Compound  Space group  System  Functional  Remark  Result
ferroelectric orthorhombic hafnium oxide  -  Sc-on-Hf substitution next to an O vacancy (ScHf–VO), charge +2, spin 1/2, on the O site with 3 Hf at a mean 2.10 Å, about C1 symmetry, nucleus: Hf with 7 O at 2.09 to 2.20 Å, 2.15 Å from the atom with the most spin  r2SCAN on HSE06 geometries  the electron may be partly the host's own  net spin within the atom's Voronoi cell -0.012 electrons
4H-SiC  P63mc  P on C's site next to vanadium (V, which isn't a vacancy) on Si's site, 4H polytype, charge +1, spin 1/2, on the quasi-cubic site of C and the quasi-cubic site of Si, about Cs symmetry, nucleus: Si with 4 C at 1.86 to 1.93 Å, 2.69 Å from the atom with the most spin, mean of 2 alike  HSE06  -  net spin within the atom's Voronoi cell 0.012 electrons; integrated s spin density inside the atomic PAW sphere 0.003 electrons; N_d↑ − N_d↓ in the atom's PAW sphere 0.004 electrons